DFT results

According to HSE06, Ta4Mo4Si4BC11 (space group No. 156) has a density of states within about 0.4 eV of the Fermi energy of 0.308 states/eV per atom.
At the r²SCAN level, FePt12In3 (space group No. 123) shows a density of states within about 0.4 eV of the Fermi energy of 0.626 states/eV per atom, a spin polarization near the Fermi level of 3.05 % and a largest local magnetic moment (spin contribution) of 3.635 μ_B.